First-principles data

optB88-vdW//rev-vdW-DF2 predicts that N$_{2}$H$_{4}$ on Mo(110) at an initial Cp coverage of 1.7 nm⁻² (1.75 nm² cell) (remark: the same calculation in rev-vdW-DF2 missed its lab check on clean surfaces; the clean surface's cell may differ in width) has a weakening of adsorption relative to the clean surface (positive if weaker) of 0.30 eV.